We ran LAK on r2SCAN geometries on a Ga atom (bonded to 4 O; 3.62 Å from the defect) at an O vacancy holding one H (charge +1; as H on metal; the missing O was bonded to 3 In; nearest metals In at 1.9 Å, In at 2.2 Å, In at 2.3 Å, Ga at 2.9 Å and Ga at 3.5 Å) in amorphous phase of InGaZnO₄ (3 K/ps quench) (remark: such values missed their lab check; a learned potential made the glass; the sign means little, as η is near 1) and found that its ⁷¹Ga QCC (C_Q) is -22.1 MHz.